formula & space group & case & functional & remark & ΔE$_{sub}$ [eV] \\
\hline
ordered W$_{0.5}$Mo$_{0.5}$Se$_2$ & P$\bar{6}$m2 & antimony incorporated on the tungsten sublattice, site fraction 1/4 & r²SCAN & doubtful: it includes the strain energy of another functional's geometry & 4.52 \\
CSi$_3$ & P3m1 & boron incorporated on the carbon sublattice, site fraction 1/9 & r²SCAN & doubtful: it includes the strain energy of another functional's geometry & -1.25 \\
NiAs-type CuSn & - & zinc incorporated on the copper sublattice, site fraction 1/16 & PBEsol & - & 0.25 \\
COY$_2$ & R$\bar{3}$m & fluorine incorporated on the oxygen sublattice, site fraction 1/7 & LDA & doubtful: it includes the strain energy of another functional's geometry & 0.39 \\
ordered Ge$_{2.5}$Si$_{0.5}$N$_4$ & Pm & aluminum incorporated on the germanium sublattice (site 1 of 5), site fraction 1/10 & PBE & - & -1.37 \\
CHfNZr & R3m & molybdenum incorporated on the hafnium sublattice, site fraction 1/7 & PBE & - & 2.45 \\
zirconium ruthenium platinum silicide (Zr$_4$RuPt$_3$Si$_4$) & Pm & antimony incorporated on the silicon sublattice (site 2 of 4), site fraction 1/8 & PBE & - & 1.35 \\
RbKAs2F12 & P-1 & point defect Si_As, 1 out of 4 & r²SCAN & doubtful: it includes the strain energy of another functional's geometry & -2.13 \\
calcite-type BGaO$_3$ & R$\bar{3}$c & germanium incorporated on the boron sublattice, site fraction 1/8 & PBE & doubtful: it includes the strain energy of another functional's geometry & 5.39 \\
cubic BaO$_3$Sn & - & chlorine incorporated on the oxygen sublattice, site fraction 1/24 & LDA & - & 3.61 \\
sudburyite (PdSb) & - & tin incorporated on the antimony sublattice, site fraction 1/16 & PET-OMAD-S (machine-learned potential) & - & -0.22 \\
SSeTi & P$\bar{6}$m2 & bromine incorporated on the selenium sublattice, site fraction 1/8 & PBE+D3(BJ) & - & -0.80 \\
ZrSiC2 & P3m1 & Ga substituting for Si (site 2 of 2), 1 in 8 & PBE & - & 1.81 \\
BiGaIn$_2$P$_2$ & P3m1 & germanium incorporated on the bismuth sublattice, site fraction 1/4 & r²SCAN & doubtful & -0.13 \\
Th-Ga compound Th$_2$Ga & I4/mcm & zinc incorporated on the gallium sublattice, site fraction 1/8 & r²SCAN & - & 0.80 \\
MgAg3 & I4/mmm & Cu substituting for Mg, 1 in 8 & PET-OMat-S (machine-learned potential) & - & 1.00 \\